1. F interstitial in amorphous InGaZnO4 (cooling rate 3 K/ps), charge -1, as a fluoride ion, with F bonded to In at 2.17 Å, In at 2.23 Å, Zn at 2.47 Å: r²SCAN (remark: a learned potential made the glass) highest harmonic wavenumber of the defect's atoms, with the host held 358 cm-1, Bader charge of that F -0.80 e